crystal & symmetry & case & method & ΔE vs. the undeformed cell [meV per atom] & uniaxial stress σ (positive in tension) [GPa] \\
\hline
ordered CdGe0.5Si0.5O3 & R3 & [0001] axis strained uniaxially by +2.4% & PBEsol & 3.917 & 4.822 \\